Calculated properties

harmonic transition-state theory on rev-vdW-DF2 gives *CHC(O)CC(O)O → *CHC(O)CCO + *O over Ir(100) (remark: this method missed its lab check on barriers) a log₁₀ of the forward rate constant kf (s⁻¹) at 200 °C of 6.8, a log₁₀ of the forward rate constant kf (s⁻¹) at 300 °C of 7.9, a log₁₀ of the forward rate constant kf (s⁻¹) at 400 °C of 8.7 and a log10 kb (s⁻¹ per site, unit coverages) at 300 °C of 10.0.